Computed values

triclinic C14H12N2O4 (space group P-1) by vdW-DF3-opt1 → calculated minimum vertical band gap 2.901 eV
triclinic Cu2HgSiS2TeSe (space group P1), under biaxial strain of -1.5% in the (001) plane by PBEsol → strain-induced change in total energy 2.282 meV/atom, mean in-plane stress (negative in compression) -1.098 GPa
trigonal Fe3Ni2 (space group P-3m1), in the Al3Ni2 lattice by rSCAN → mean density of states in a window of roughly ±0.2 eV centred on E_F 0.684 states/eV per atom, spin polarisation in the vicinity of the Fermi level -62.04 %, maximum local spin moment 3.157 μ_B [measured: unstrained Fe0.6Ni0.4 (alloy, Fm-3m): ordered moment = 2.44 μB (polycrystal, for Fe, 298 K, disordered, neutron scattering)]
orthorhombic B3AlP4 (space group Amm2) by PBEsol → lowest q = 0 optical phonon frequency ν_opt (minus sign if imaginary) 92.63 cm⁻¹
monoclinic NiTlTe (space group C2/m) by HISS → cell volume per atom 25.2 Å3/atom
tetragonal Ti3Co4Al (space group P4/mmm) by MS0 → cell volume per atom 12.9 Å3/atom
rhombohedral Ba2LaSbO6 (space group R-3), under biaxial strain of -0.5% in the (0001) plane by PBEsol → electron band mass 0.63 m_0
tetragonal Pt5Ni (space group P4/mmm), (001)-layered antiferromagnetic order by LDA (remark: doubtful: it includes the strain energy of another functional's geometry) → total energy minus that of the run with ferromagnetic starting moments -18.21 meV per Ni atom
orthorhombic Sr2MgBi2 (space group Cmc2_1) by B3LYP → calculated minimum vertical band gap 1.517 eV
MgZn5Se2Te4 (space group P3m1), +2.4% biaxial strain in the (0001) plane by HSE06 → electron band mass 0.15 m_0
cubic LuCo (space group Pm-3m) by r2SCAN → calculated bandgap 0.00 eV
L21 MnCo2Al, under biaxial strain of -0.75% in the (001) plane by PET-OMat-S (machine-learned potential) → strain-induced change in total energy 1.198 meV/atom, mean in-plane stress (negative in compression) -2.227 GPa
trigonal Fe2Si (space group P-3m1) by WC → mean density of states in a window of roughly ±0.2 eV centred on E_F 0.560 states/eV per atom, spin polarisation in the vicinity of the Fermi level 58.60 %, maximum local spin moment 2.518 μ_B
CrVO4-type GaPO4, in the AlPO4 lattice by PBEsol → bulk modulus B 155 GPa
tetragonal PdNiInSn (space group P4mm) by SOGGA → calculated bandgap 0.00 eV
hexagonal U2Ta (space group P6/mmm) by HSE06 → formation energy per atom -0.03 eV/atom